free pair of neutral magnesium and chromium atoms, lowest electronic state found, relative to the separate atoms | scalar-relativistic MP2 (remark: not checked against measurements) | E_int at R = 1 Å: 64.38 eV | E_int at R = 1.1 Å: 41.82 eV | E_int at R = 1.2 Å: 27.66 eV | E_int at R = 1.3 Å: 19.29 eV | E_int at R = 1.4 Å: 13.45 eV | E_int at R = 1.5 Å: 9.574 eV